Simulation summary

Crystal	Symmetry	System	Theory	Result
wurtzite-derived ZnSiN2	-	(100) face, 5.2 Å thick	AM05	CBM depth below vacuum 3.06 eV
N8 Si3 Zr3	R3	neutral vacancy on the N sublattice (V_N) (next to 1 Si), calculated in a cell of 28 atoms	LDA	calculated widest gap in the density of states around EF 1.463 eV; calculated ε(lowest unoccupied) − ε(highest occupied) 0.164 eV
Ge1 O8 Si3	Cmmm	neutral vacancy on the Si sublattice (V_Si) (site 2 of 2), calculated in a cell of 24 atoms	mBJ	total spin magnetic moment of the cell 4 Bohr magnetons; largest single-site spin moment (m_max) 0.635 Bohr magnetons
tetragonal BaO2	I4/mmm	(001) face, 6.8 Å thick	optB86b-vdW	ionization energy 4.57 eV